Simulation summary

Compound; Case; Theory; Remark; Result
wurtzite-structure GaN; biaxially strained (+1%) (0001) film, monodomain state; DFT-PBEsol; not checked against measurements; "elastic tensor component C11 327 GPa; elastic tensor component C12 113 GPa; elastic tensor component C13 88 GPa; elastic tensor component C33 362 GPa; elastic tensor component C44 93 GPa"
wurtzite Al0.67Sc0.33N with Ga on 8.33% of the cation sites; (0001) film at -2% biaxial strain, one quasi-random Al28Sc16Ga4N48 cell, single domain; DFT (LDA); not checked against measurements; "elastic tensor component C11 321 GPa; elastic tensor component C12 169 GPa; elastic tensor component C13 144 GPa; elastic tensor component C33 250 GPa; elastic tensor component C44 82 GPa"
HfO2:Mg (Pca2₁, 3.12% cation-site substitution, 1.56% of O sites vacant for charge balance); (001) film, -3% biaxial strain, Hf31MgO63 SQS cell, single domain, axis 1 = long axis, axis 3 ∥ P (fluorite reference); r²SCAN+rVV10; not checked against measurements; "elastic tensor component C11 486 GPa; elastic tensor component C22 413 GPa; elastic tensor component C33 450 GPa; elastic tensor component C23 168 GPa; elastic tensor component C13 154 GPa; elastic tensor component C12 226 GPa"
polar orthorhombic (Pca21) Hf0.5Zr0.5O2 with Mn on 6.25% of the cation sites and compensating vacancies on 3.12% of the O sites; stress-free, one quasi-random Hf15Zr15Mn2O62 cell, single domain, axis 1 the long one and 3 along the polarization as counted from fluorite; DFT-r2SCAN; not checked against measurements; "elastic tensor component C11 339 GPa; elastic tensor component C22 369 GPa; elastic tensor component C33 378 GPa; elastic tensor component C23 126 GPa; elastic tensor component C13 106 GPa; elastic tensor component C12 131 GPa"
HfO2:La (Pca2₁, 6.25% cation-site substitution, 1.56% of O sites vacant for charge balance); (001) film, +2% biaxial strain, Hf30La2O63 SQS cell, single domain, axis 1 = long axis, axis 3 ∥ P (fluorite reference); DFT-r2SCAN; not checked against measurements; "elastic tensor component C11 145 GPa; elastic tensor component C22 334 GPa; elastic tensor component C33 334 GPa; elastic tensor component C23 96 GPa; elastic tensor component C13 35 GPa; elastic tensor component C12 38 GPa"
(In, Lu)-codoped w-AlN with In on 4.17% and Lu on 4.17% of cation sites; zero stress, one Al44In2Lu2N48 special quasirandom structure (SQS), single-domain; DFT-r2SCAN; not checked against measurements; "elastic tensor component C11 375 GPa; elastic tensor component C12 137 GPa; elastic tensor component C13 110 GPa; elastic tensor component C33 351 GPa; elastic tensor component C44 113 GPa"
(Li, Ti)-codoped w-GaN with Li on 12.5% and Ti on 25% of cation sites; zero stress, one Ga30Ti12Li6N48 special quasirandom structure (SQS), single-domain; DFT (LDA); not checked against measurements; "elastic tensor component C11 278 GPa; elastic tensor component C12 129 GPa; elastic tensor component C13 109 GPa; elastic tensor component C33 224 GPa; elastic tensor component C44 75 GPa"
Hf0.5Zr0.5O2:Mg (Pca2₁, 6.25% cation-site substitution, 3.12% of O sites vacant for charge balance); (111) film, 0% biaxial strain, Hf15Zr15Mg2O62 SQS cell, single domain, axis 1 = long axis, axis 3 ∥ P (fluorite reference); DFT-r2SCAN; not checked against measurements; "elastic tensor component C11 338 GPa; elastic tensor component C22 381 GPa; elastic tensor component C33 391 GPa; elastic tensor component C23 129 GPa; elastic tensor component C13 103 GPa; elastic tensor component C12 131 GPa"
B-doped wurtzite Al0.75Sc0.25N with B on 8.33% of cation sites; (0001) growth plane, +2% biaxial strain, one quasi-random Al32Sc12B4N48 simulation cell, free of domain walls; DFT-r2SCAN; not checked against measurements; "elastic tensor component C11 281 GPa; elastic tensor component C12 120 GPa; elastic tensor component C13 116 GPa; elastic tensor component C33 202 GPa; elastic tensor component C44 112 GPa"
wurtzite Al0.67Sc0.33N with Be on 8.33% of the cation sites and O on 8.33% of the anion sites; stress-free, one quasi-random Al28Sc16Be4N44O4 cell, single domain; DFT-HSE06; not checked against measurements; "elastic tensor component C11 283 GPa; elastic tensor component C12 134 GPa; elastic tensor component C13 116 GPa; elastic tensor component C33 195 GPa; elastic tensor component C44 98 GPa"
polar Pca2₁ phase of HfO2 with 6.25 cat.% Si; (111) film, -2% biaxial strain, Hf30Si2O64 SQS cell, single domain, axis 1 = long axis, axis 3 ∥ P (fluorite reference); r²SCAN+rVV10; not checked against measurements; "elastic tensor component C11 361 GPa; elastic tensor component C22 411 GPa; elastic tensor component C33 405 GPa; elastic tensor component C23 148 GPa; elastic tensor component C13 116 GPa; elastic tensor component C12 153 GPa"
polar orthorhombic (Pca21) Hf0.5Zr0.5O2 with Y on 12.5% of the cation sites and compensating vacancies on 3.12% of the O sites; (111) film at 0% biaxial strain, one quasi-random Hf14Zr14Y4O62 cell, single domain, axis 1 the long one and 3 along the polarization as counted from fluorite; DFT-r2SCAN; not checked against measurements; "elastic tensor component C11 322 GPa; elastic tensor component C22 379 GPa; elastic tensor component C33 383 GPa; elastic tensor component C23 129 GPa; elastic tensor component C13 106 GPa; elastic tensor component C12 135 GPa"
polar Pca2₁ ZrO2 with cation-site fractions of 3.12% Sc and 3.12% Nb; mechanically free, single Zr30ScNbO64 SQS, monodomain, long axis as 1, polarization as 3, sign of P taken from the fluorite reference; DFT-PBEsol; not checked against measurements; "elastic tensor component C11 360 GPa; elastic tensor component C22 372 GPa; elastic tensor component C33 362 GPa; elastic tensor component C23 124 GPa; elastic tensor component C13 109 GPa; elastic tensor component C12 142 GPa"
Sc-substituted wurtzite GaN (41.7% of all cation sites) with neighboring c-plane cation layers filled one by one; Ga28Sc20N48 supercell, zero stress, monodomain; DFT (LDA); not checked against measurements; "elastic tensor component C11 282 GPa; elastic tensor component C12 128 GPa; elastic tensor component C13 125 GPa; elastic tensor component C33 266 GPa; elastic tensor component C44 58 GPa"
La-substituted wurtzite AlN (16.7% of all cation sites) with neighboring c-plane cation layers filled one by one; Al40La8N48 supercell, zero stress, monodomain; DFT (LDA); not checked against measurements; "elastic tensor component C11 279 GPa; elastic tensor component C12 124 GPa; elastic tensor component C13 109 GPa; elastic tensor component C33 277 GPa; elastic tensor component C44 18 GPa"
Hf0.5Zr0.5O2 (Pca2₁); (101) film, +3% biaxial strain, Hf16Zr16O64 SQS cell, single domain, axis 1 = long axis, axis 3 ∥ P (fluorite reference); r²SCAN+rVV10; not checked against measurements; "elastic tensor component C11 239 GPa; elastic tensor component C22 372 GPa; elastic tensor component C33 366 GPa; elastic tensor component C23 98 GPa; elastic tensor component C13 52 GPa; elastic tensor component C12 56 GPa"
polar Pca2₁ phase of HfO2 with 6.25 cat.% Ti; (111) film, -1% biaxial strain, Hf30Ti2O64 SQS cell, single domain, axis 1 = long axis, axis 3 ∥ P (fluorite reference); DFT-PBEsol; not checked against measurements; "elastic tensor component C11 405 GPa; elastic tensor component C22 401 GPa; elastic tensor component C33 388 GPa; elastic tensor component C23 133 GPa; elastic tensor component C13 122 GPa; elastic tensor component C12 161 GPa"
polar o-phase (Pca21) ZrO2 containing uncompensated O vacancies at a site concentration of 1.56%; monodomain (001) film under 0% biaxial epitaxial strain, Zr32O63 cell, long axis along 1, polarization (relative to fluorite) along 3; DFT-r2SCAN; not checked against measurements; "elastic tensor component C11 355 GPa; elastic tensor component C22 380 GPa; elastic tensor component C33 363 GPa; elastic tensor component C23 122 GPa; elastic tensor component C13 103 GPa; elastic tensor component C12 138 GPa"
Hf0.5Zr0.5O2:Ga (Pca2₁, 12.5% cation-site substitution, 3.12% of O sites vacant for charge balance); (111) film, 0% biaxial strain, Hf14Zr14Ga4O62 SQS cell, single domain, axis 1 = long axis, axis 3 ∥ P (fluorite reference); DFT (LDA); not checked against measurements; "elastic tensor component C11 340 GPa; elastic tensor component C22 364 GPa; elastic tensor component C33 373 GPa; elastic tensor component C23 129 GPa; elastic tensor component C13 107 GPa; elastic tensor component C12 139 GPa"
wurtzite GaN with In on 16.7% of the cation sites; (0001) film at -1% biaxial strain, one quasi-random Ga40In8N48 cell, single domain; DFT (LDA); not checked against measurements; "elastic tensor component C11 349 GPa; elastic tensor component C12 148 GPa; elastic tensor component C13 107 GPa; elastic tensor component C33 390 GPa; elastic tensor component C44 84 GPa"
B-doped wurtzite Al0.75Sc0.25N with B on 12.5% of cation sites; zero stress, one Al30Sc12B6N48 special quasirandom structure (SQS), single-domain; r²SCAN+rVV10; not checked against measurements; "elastic tensor component C11 305 GPa; elastic tensor component C12 146 GPa; elastic tensor component C13 128 GPa; elastic tensor component C33 230 GPa; elastic tensor component C44 108 GPa"
Y-doped wurtzite GaN with Y on 33.3% of cation sites; (0001) growth plane, +1% biaxial strain, one quasi-random Ga32Y16N48 simulation cell, free of domain walls; DFT-r2SCAN; not checked against measurements; "elastic tensor component C11 228 GPa; elastic tensor component C12 119 GPa; elastic tensor component C13 110 GPa; elastic tensor component C33 206 GPa; elastic tensor component C44 68 GPa"
Y-doped wurtzite Al0.67Sc0.33N with Y on 2.08% of cation sites; zero stress, one Al31Sc16YN48 special quasirandom structure (SQS), single-domain; DFT-PBEsol; not checked against measurements; "elastic tensor component C11 289 GPa; elastic tensor component C12 147 GPa; elastic tensor component C13 133 GPa; elastic tensor component C33 180 GPa; elastic tensor component C44 96 GPa"
(Ca, Zr)-codoped w-AlN with Ca on 8.33% and Zr on 8.33% of cation sites; (0001) growth plane, -2% biaxial strain, one quasi-random Al40Ca4Zr4N48 simulation cell, free of domain walls; DFT-PBEsol; not checked against measurements; "elastic tensor component C11 327 GPa; elastic tensor component C12 153 GPa; elastic tensor component C13 120 GPa; elastic tensor component C33 311 GPa; elastic tensor component C44 80 GPa"
Y-doped wurtzite AlN with Y on 8.33% of cation sites; zero stress, one Al44Y4N48 special quasirandom structure (SQS), single-domain; DFT (LDA); not checked against measurements; "elastic tensor component C11 349 GPa; elastic tensor component C12 146 GPa; elastic tensor component C13 121 GPa; elastic tensor component C33 315 GPa; elastic tensor component C44 104 GPa"
wurtzite Zn0.67Mg0.33O with titanium substituted on 2.08% of cation sites and a compensating cation-vacancy concentration of 2.08% of cation sites; zero stress, one Zn30Mg16TiO48 special quasirandom structure (SQS), single-domain; DFT (LDA); not checked against measurements; "elastic tensor component C11 201 GPa; elastic tensor component C12 122 GPa; elastic tensor component C13 105 GPa; elastic tensor component C33 175 GPa; elastic tensor component C44 41 GPa"
HfO2:Sr (Pca2₁, 6.25% cation-site substitution, 3.12% of O sites vacant for charge balance); (001) film, -2% biaxial strain, Hf30Sr2O62 SQS cell, single domain, axis 1 = long axis, axis 3 ∥ P (fluorite reference); DFT (LDA); not checked against measurements; "elastic tensor component C11 424 GPa; elastic tensor component C22 351 GPa; elastic tensor component C33 390 GPa; elastic tensor component C23 138 GPa; elastic tensor component C13 149 GPa; elastic tensor component C12 188 GPa"
Mg-doped wurtzite ZnO with Mg on 33.3% of cation sites; (0001) growth plane, +2% biaxial strain, one quasi-random Zn32Mg16O48 simulation cell, free of domain walls; DFT (LDA); not checked against measurements; "elastic tensor component C11 207 GPa; elastic tensor component C12 119 GPa; elastic tensor component C13 111 GPa; elastic tensor component C33 156 GPa; elastic tensor component C44 48 GPa"
wurtzite AlN doped with Mg on 12.5% of cation sites and charge-compensated by vacancies on 4.17% of the N sites; zero stress, one Al42Mg6N46 special quasirandom structure (SQS), single-domain; r²SCAN+rVV10; not checked against measurements; "elastic tensor component C11 337 GPa; elastic tensor component C12 128 GPa; elastic tensor component C13 104 GPa; elastic tensor component C33 297 GPa; elastic tensor component C44 102 GPa"
wurtzite AlN with Y on 16.7% of the cation sites; (0001) film at 0% biaxial strain, one quasi-random Al40Y8N48 cell, single domain; r²SCAN+rVV10; not checked against measurements; "elastic tensor component C11 317 GPa; elastic tensor component C12 140 GPa; elastic tensor component C13 119 GPa; elastic tensor component C33 291 GPa; elastic tensor component C44 96 GPa"
wurtzite Al0.75Sc0.25N doped with Be on 18.8% of cation sites and charge-compensated by vacancies on 6.25% of the N sites; zero stress, one Al27Sc12Be9N45 special quasirandom structure (SQS), single-domain; DFT-HSE06; not checked against measurements; "elastic tensor component C11 269 GPa; elastic tensor component C12 132 GPa; elastic tensor component C13 120 GPa; elastic tensor component C33 178 GPa; elastic tensor component C44 103 GPa"
ZrO2:Gd (Pca2₁, 6.25% cation-site substitution, 1.56% of O sites vacant for charge balance); (001) film, -1% biaxial strain, Zr30Gd2O63 SQS cell, single domain, axis 1 = long axis, axis 3 ∥ P (fluorite reference); DFT-r2SCAN; not checked against measurements; "elastic tensor component C11 368 GPa; elastic tensor component C22 386 GPa; elastic tensor component C33 400 GPa; elastic tensor component C23 141 GPa; elastic tensor component C13 121 GPa; elastic tensor component C12 164 GPa"